Calculated properties

HSE06+D3(BJ) run on 1T-silicon ditelluride, uniaxially strained by +1% along [11-20] finished: computed energy band gap = 0.0 eV
HSE06 run on tetragonal Ga2AsSb (P-4m2), ε_biax = +0.75% in the (001) plane finished: computed minimum direct band gap = 0.774 eV; vs lab value: unstrained GaAs0.5Sb0.5 (alloy, F-43m): band gap = 0.81 eV
PET-OMat-S (machine-learned potential) run on Cd3ZnTe3S (Pmm2), -2% uniaxial strain along [001] (remark: without LO-TO splitting) finished: top zone-centre optical mode = 245 cm-1
TPSS run on tetragonal magnesium boron nitride (P4/mmm) finished: computed minimum direct band gap = 0.408 eV
r2SCAN run on rhombohedral MgPb2Sn2Se5 (R3m) finished: lowest zone-centre optic mode frequency (negative when imaginary) = 15.55 cm-1
HSE06 run on orthorhombic Sc3As2S (Immm), at 5 GPa finished: computed energy band gap = 0.0 eV
r2SCAN+rVV10 run on fluorite-type Al2Cu (Fm-3m) (remark: doubtful: it includes the strain energy of another functional's geometry) finished: total-energy difference E − E_I4/mcm = -37.07 meV atom⁻¹
PBEsol+DMFT run on tetragonal TaNi2Si2 (I4/mmm) finished: long-time d-shell moment in the paramagnet (maximum over sites) = 0.040 Bohr magnetons, maximum short-time (τ = 0) d-shell moment = 0.944 Bohr magnetons, mass enhancement factor = 1.101
LDA run on tetragonal KAuS2 (P4/mbm) finished: effective mass of electrons = 0.66 m_0
r2SCAN run on monoclinic silver gallium sulfide (Cc) finished: mass per unit volume = 4.667 g/cm^3, nearest-neighbor distance averaged over all atoms = 2.353 Å, cell parameter a = 8.133 Å, unit cell dimension b = 8.133 Å, interaxial angle β in the conventional cell = 128.0 degrees, mean bond length between the Ag site and its 2 nearest neighbours = 2.553 Å; vs lab value: AgGaS2 (chalcopyrite, I-42d): density = 4.72 g/cm³ (X-ray)
PET-OMat-S (machine-learned potential) run on monoclinic ZrTiNb4Mo6 (C2/m) finished: formation energy = -0.1 eV per atom
r2SCAN run on Cu2HgPbS4 (I-42m), on the lattice of Cu2HgGeS4 (remark: without LO-TO splitting) finished: top zone-centre optical mode = 351 cm-1